Simulation summary

formula; case; functional; remark; result
pair of neutral Ne and Co atoms in vacuum; ΔE = E_pair − ΣE_atom, lowest electronic state identified; scalar-relativistic MP2; not checked against measurements; "interaction energy ΔE_int at 0.15 Å 9277.4 eV; interaction energy ΔE_int at 0.2 Å 5264.6 eV; interaction energy ΔE_int at 0.25 Å 3295.0 eV; interaction energy ΔE_int at 0.3 Å 2223.3 eV; interaction energy ΔE_int at 0.35 Å 1525.5 eV; interaction energy ΔE_int at 0.4 Å 1044.0 eV"
surface reaction SiH₂Cl_ads → SiH₂_ads + Cl_ads on NiSi(111), Ni/Si termination; -; harmonic transition-state theory on RPBE//rev-vdW-DF2; -; "log10 of the forward rate constant in s⁻¹ at 200 °C 6.8; log10 of the forward rate constant in s⁻¹ at 300 °C 7.8; log10 of the forward rate constant in s⁻¹ at 400 °C 8.5; log10 of the reverse rate constant in s⁻¹ at 300 °C, per site at unit coverages 4.0"
bcc W Σ9(114)[11̄0] symmetric tilt grain boundary containing interstitial B; 1 B atom per 0.21 nm² of GB, loaded normal to the GB at 0 K, lateral dimensions fixed, 34-site bicrystal, minimum width 4.5 Å, GB spacing 13 Å, strain relative to the clean bicrystal length, tension positive; GGA-PBEsol; -; "normal component of stress at 0% extension -5.0 GPa; normal component of stress at 3% extension 9.3 GPa; normal component of stress at 6% extension 21.0 GPa; normal component of stress at 9% extension 30.2 GPa; normal component of stress at 12% extension 37.0 GPa; normal component of stress at 15% extension 41.7 GPa"
the (-121) twin boundary in monoclinic HfO2; -; HSE; not checked against measurements; work of separation into two free surfaces 1.69 J/m2